{"formula": "SnHgSeTe", "sg": "R3m", "xc": "LDA", "lowest optical phonon frequency at Γ (imaginary shown as negative) [cm^-1]": 71.66}